First-principles data

- the reaction SiClI2* → SiClI* + I* on Ru/Si-terminated CsCl-type RuSi(110): harmonic transition-state theory on RPBE//rev-vdW-DF2 log10 of the forward rate constant in s⁻¹ (200 °C) 7.7, log10 of the forward rate constant in s⁻¹ (300 °C) 8.5, log10 of the forward rate constant in s⁻¹ (400 °C) 9.1, log10 of the backward rate constant in s⁻¹ (300 °C, per site at unit coverages) 7.9
- surface reaction CH3C(ads) + O(ads) → CH2C(ads) + OH(ads) on Mo(111): RPBE//rev-vdW-DF2 activation barrier from the separately adsorbed reactants 0.86 eV
- niobium (Im-3m), copper impurity atoms dissolved: optB86b-vdW on r²SCAN geometries (remark: the same calculation in r2SCAN missed its lab check) equilibrium activation energy of diffusion as an interstitial, from its most stable site 2.64 eV
- rutile VO2 (P42/mnm): optB88-vdW//rev-vdW-DF2 (remark: not checked against measurements; has imaginary modes; open d shells are described poorly without a U) harmonic enthalpy of formation at 298 K (from solid V and O2 gas at 1 bar) -2.606 eV/atom
- polar orthorhombic (Pca21) HfO2 with Sr on 3.12% of the cation sites and compensating vacancies on 1.56% of the O sites, (001) film at +1% biaxial strain, one quasi-random Hf31SrO63 cell, single domain, axis 1 the long one and 3 along the polarization as counted from fluorite: LDA (remark: not checked against measurements) elastic constant C11 370 GPa, elastic constant C22 384 GPa, elastic constant C33 367 GPa, elastic constant C23 123 GPa, elastic constant C13 117 GPa, elastic constant C12 138 GPa
- gas-phase reaction Mo(MeCp)(CO)(NO) + B(OH)(OSiH3)2 → MoH(OB(OSiH3)2)(MeCp)(CO)(NO), second reactant: a molecular model of boron's hydroxyl; surface modeled: silica: ωB97X-D3(BJ) Hirshfeld charge on the Mo in the first reactant 0.43 e, H-O distance (reacting bond in the second reactant) 0.96 Å, H-O Mayer bond order (reacting bond in the second reactant) 0.91
- anatase TiO2 with 1 Sr for Ti and 1 O vacancy in 16 formula units, lowest arrangement found, stress-free, space group Pm, the ideal anatase cell's axes a ≤ b, single domain at 0 K and fixed strain: PBEsol (remark: the same calculation in r2SCAN+rVV10 missed its lab check; the cell is polar, so this may be a frozen ferroelectric's response) permittivity between fields of ±1 MV/cm (along b) 65.3, polarization induced by 1 MV/cm (along b) 5.70 μC/cm², energy density stored at 1 MV/cm (along b) 2.66 J/cm³
- AlN with 16.7% cation-site Sc doping in the layered-hexagonal (h-BN-type) phase, layers held planar, epitaxially strained to the (0001) plane of the wurtzite phase at +2% biaxial strain, single Al40Sc8N48 SQS: HSE06 on r²SCAN+rVV10 geometries (remark: not checked against measurements) energy relative to the wurtzite film 193.2 meV per formula unit
- an isolated pair of neutral F and Bi atoms, lowest electronic state found, classical scattering by the repulsive part of the potential, by centre-of-mass energy: scalar-relativistic CCSD(T) (remark: not checked against measurements) momentum-transfer cross section (at 100 eV) 3.56 Å², momentum-transfer cross section (at 300 eV) 2.18 Å², momentum-transfer cross section (at 1000 eV) 1.11 Å², momentum-transfer cross section (at 3000 eV) 0.542 Å²
- otherwise bare Si(001)-(2×1), reaction OH* → O* + H* (decomposition of an adsorbed fragment; the group's H moves to a surface Si atom that is two bonds from its site, and its O atom bonds to a surface Si atom that is bonded to its site) at the two atoms of one dimer (Si-OH and Si-H), 2.36 nm² surface cell: transition-state theory on RPBE//r²SCAN+rVV10 (remark: r2SCAN+rVV10 missed its lab check on barriers; a spin crossing wasn't calculated; its electronic state is in doubt) log10 of the rate constant of crossing the barrier in s⁻¹ (from the start of the path, 400 °C) 1.6, log10 of the rate constant of crossing the barrier in s⁻¹ (from the start of the path, 600 °C) 4.1, log10 of the rate constant of crossing the barrier in s⁻¹ (from the start of the path, 800 °C) 5.7, log10 of the rate constant of crossing the barrier in s⁻¹ (from the start of the path, 1000 °C) 6.8
- copper(I) oxide (Pn-3m), O-site N, tetrahedral Td center with net charge -1: HSE06 at r²SCAN's lattice mean distance from N to 4 Cu neighbours (for the defect's N) 1.811 Å
- gas-phase dissociation ZnCl(Me-amd)⁻ → ZnCl⁻ + Me-amd, Me-amd: N,N'-dimethylacetamidinato: ωB97M-V//ωB97X-D3(BJ) (remark: not checked against measurements) dissociation energy at 0 K 1.63 eV
- amorphous oxide with a metal composition of In:Ga:Zn = 1:1:2, In atom (bonded to 4 O at 2.03 to 2.09 Å), defect-free quenched configuration #4: LAK on r²SCAN geometries (remark: such values missed their lab check, which had only other elements; a learned potential made the glass) quadrupole coupling C_Q of ¹¹⁵In 122 MHz
- sapphire (aluminum oxide), Mg-H pair (Mg_Al–H_i), ground-state structure at each charge state q: DD-r²SCAN (remark: not checked against measurements) transition level above valence band (+2/0) 1.44 eV, pressure coefficient of the transition level's height above the valence band (+2/0) -12 meV/GPa, pressure coefficient of the transition level's depth below the conduction band (+2/0) 62 meV/GPa
- formation of [Cu(C7H5O2)(H2O)2] and 2 H2O from [Cu(H2O)4]⁺ and C7H5O2⁻ in aqueous solution, ligand, in any protonation state: benzoate: PBE0-D3(BJ)/SMD//B3LYP-D4 with no outer waters (remark: the same calculation in ωB97M-V/SMD missed its lab check; the method's mean absolute error on like measurements is 8.8 log units) log10 of the binding constant at 25 °C 7.1
- pentamolybdenum trisilicide (I4/mcm), nitrogen displaced off-center from the silicon lattice site, Si-8h site: PBEsol + defect scattering theory (remark: not checked against measurements) residual resistivity in the dilute limit (averaged over directions) 41.4 μΩ cm per at.%
- Au(111) with a terrace F coverage of 7.7 nm⁻², etch step *AuF + *F → AuF2(g) (the Au is an adatom, and takes F from the terrace), 1.16 nm² surface cell: r²SCAN+rVV10 (remark: not checked against measurements; the initial surface has a lower form) reaction energy (to the adsorbed products, before desorption) -1.13 eV, reaction energy (to the adsorbed product in its lowest form found) -1.20 eV
- bare Cu(111), Cl atom (bonded to B, and to Cu of the surface; one of 3 alike) of intact adsorbed BCl3, coverage 1.14 per nm²: r²SCAN ΔSCF on r²SCAN+rVV10 geometries (remark: its lab check passed, but had no case like this) core-level Cl 2p3/2 binding energy (from the Fermi level, calibrated to one measured line) 199.15 eV
- outward hopping of H at the Si termination of CoSi2(111), the most weakly bound atom of an adsorbed layer of 10.1 H atoms/nm² (5 per cell), with the others left on the surface, from its most stable site 2.58 to 5.16 Å deep to that up to 2.58 Å deep, no tunneling: r²SCAN+rVV10 + harmonic transition-state theory on rescaled rev-vdW-DF2 geometries and vibrations (remark: not checked against measurements; the thin clean slab is slightly more stable with its upper planes slid) log10 of the rate constant in s⁻¹ (200 °C) 10.2, log10 of the rate constant in s⁻¹ (300 °C) 10.7, log10 of the rate constant in s⁻¹ (400 °C) 11.1
- a-InGaZnO4 (cooling rate 270 K/ps), O atom (bonded to 2 In, 1 Ga and 1 Zn; to 1 In, 1 Ga and 1 Zn without the defect; 3.88 Å from the defect) at an O vacancy (charge +2; the missing O was bonded to 2 In and 2 Zn; nearest metals Zn at 1.6 Å, Zn at 1.9 Å, In at 2.5 Å, In at 2.6 Å and Ga at 3.0 Å): LAK on r²SCAN geometries (remark: such values missed their lab check; a learned potential made the glass; includes a lasting rearrangement of the glass; the sign means little, as η is near 1) quadrupole coupling C_Q of ¹⁷O 2.87 MHz
- a free-standing (101) film of 8 cation layers cut from polar orthorhombic (Pca21) HfO2, polar axis c, with 1 × (NH2⁻ added on the positive face and H⁺ added on the negative face) per 36 Å² cell: r²SCAN+rVV10 (remark: not checked against measurements) spacing between cation layers 1 and 2 (counted from the polarization's positive face) 1.645 Å, spacing between cation layers 2 and 3 (counted from the polarization's positive face) 1.854 Å, spacing between cation layers 3 and 4 (counted from the polarization's positive face) 1.818 Å, spacing between cation layers 4 and 5 (counted from the polarization's positive face) 1.819 Å, spacing between cation layers 5 and 6 (counted from the polarization's positive face) 1.783 Å, spacing between cation layers 6 and 7 (counted from the polarization's positive face) 1.912 Å
- diamond-cubic germanium (Fd-3m), substitutional Cr, net magnetization 2 μB (q = 0), 3 μB (q = -1): r²SCAN (remark: may be a broken-symmetry spin state; this method missed its lab check) transition level above valence band (0/-1) 0.32 eV, transition level below conduction band (0/-1) 0.13 eV [observed: Ge (Fd-3m): defect level above the valence band 0.12 eV (for Cr, 300 K, acceptor)]
- loss of one H atom from adsorbed CH2C to the Al/Ni-terminated NiAl(110) surface, leaving CHC* and H*: RPBE//rev-vdW-DF2 activation barrier from the adsorbed reactant 1.11 eV
- neutral Li atom interacting with a neutral Tl atom in vacuum, lowest electronic state found, unrestricted calculation: scalar-relativistic CCSD(T) (remark: unlike r2SCAN's) net number of unpaired spins (2.4 Å apart) 0.00